DFT results

monoclinic HfO2 (space group P21/c), Si on the Hf site adjacent to Sn on the Hf site (Si_Hf–Sn_Hf), charge state +1, total spin 1/2, approximate point group C1 / DD-PBE0 on HSE06 geometries / summed spin population Σρ(Hf) -0.02 electrons / summed spin population Σρ(O) 1.02 electrons / summed spin population Σρ(Si) -0.01 electrons / summed spin population Σρ(Sn) 0.00 electrons
elementary step CH3OH* → CH2OH* + H* on CO-covered Ir(111) with 7.8 preadsorbed CO per nm², simulation cell of 1.03 nm² in the surface plane / harmonic transition-state theory on RPBE//rev-vdW-DF2 (remark: the layer rearranges into a higher form than its reference, and a lower one may exist) / log10 of the reverse rate coefficient in s⁻¹ per surface site at 300 °C, for unit coverages of the reacting species 5.5 / log10 of the reactive sticking coefficient at 300 °C, neglecting site blocking by the layer -20.3
B1 MgO, Li on the Mg site adjacent to Ti on the Mg site (Li_Mg–Ti_Mg), lowest-energy configuration for each charge state / DFT-r2SCAN (remark: the supercell may bias an open shell's anisotropy; not checked against measurements) / P_min (q = 0), lowest principal value of the elastic dipole tensor P_ij (P > 0 for expansion) -0.8 eV / intermediate eigenvalue of the elastic dipole tensor in charge state 0 (positive for lattice expansion) 1.1 eV / largest principal value of the elastic dipole tensor in charge state 0 (positive for lattice expansion) 1.7 eV
intermediate no. 3 in the hydrolytic cleavage of the Si-O linkage of Si(OSiH3)(OH)2-OH, a SiO2 cluster model, in water, 3 further explicit waters, in pure water, associative path; at this point: adduct / B3LYP-D4/C-PCM / Si–O distance to the leaving group 1.959 Å
interstitial oxygen near the interface between amorphous HfO2 and the underlying amorphous In2O3, interface 1, 0.0 Å into a-HfO2, bonds to 1 Hf + 2 O (q = +2) and to 2 Hf + 1 In (q = -2) / DFT-HSE06 (remark: one site in one model) / net spin polarization N↑ − N↓ in charge state +1 1 μB / distance from the O atom to its nearest bonded neighbour, O, charge state +1 1.299 Å / intrinsic atomic orbital (IAO) partial charge of O in charge state +1 -0.17 e / largest local magnetic moment by Hirshfeld analysis, on O, charge state +1 0.49 μB
cubic Sc2O3 (space group Ia-3), Au on the Sc site (Au_Sc), Wyckoff position 24d, 6 O neighbors, mean distance 2.12 Å, chemical potentials referenced to the elemental phases (Δμ_i = 0) / r2SCAN with HSE06 band edges (remark: not checked against measurements) / E_form (E_F at midgap) 10.22 eV / equilibrium charge state for a mid-gap Fermi level 0.00 e
I-precovered Mo(321) (5.4 I per nm²) with adsorbed CHOH, simulation cell of 1.11 nm² in the surface plane / RPBE//rev-vdW-DF2 (remark: the same calculation in rev-vdW-DF2 missed its lab check on clean surfaces) / formation energy E_f with respect to gaseous CH4, H2O and H2 2.82 eV / coverage-induced change in adsorption energy from the clean surface (positive if weaker) 1.09 eV
(010)-oriented α-MoO3 with 7.0 HBr/nm² adsorbed on a previously adsorbate-free surface, reaction HBr(g) → HBr(surface, split or whole), lateral cell area of 1.29 nm² / r2SCAN+rVV10 (remark: not checked against measurements; a rebuilt layer, which a real surface needn't reach; the slab may be too thin) / mean differential reaction energy over the range from zero to this coverage -0.53 eV / mean differential reaction energy over the coverage step from 5.4 per nm² to this coverage -0.87 eV